a mean-field microkinetic model on r²SCAN+rVV10//rev-vdW-DF2 (worse than guessing on published processes) run on thermal atomic layer deposition of CoSi₂ on the Co/Si-terminated CoSi₂(110) surface using Co(iPr-DAD)2 followed by SiH₄, doses: 10 Pa for 2 s then 100 Pa for 10 s, with 5 s purges, iPr-dad: 1,4-diisopropyl-1,4-diazabutadiene (remark: this model missed its lab check; the model has no sink for the precursor's carbon, so any that stays limits growth; no growth of CoSi2, with solid Si3N4 favoured; that may be false, as this functional puts deposition too far uphill) finished: net GPC (Co, 100 °C) = 0.00 atoms/nm², net GPC (Si, 100 °C) = 0.00 atoms/nm², net GPC (Co, 200 °C) = 0.00 atoms/nm², net GPC (Si, 200 °C) = 0.00 atoms/nm², net GPC (Co, 300 °C) = 0.00 atoms/nm², net GPC (Si, 300 °C) = 0.00 atoms/nm²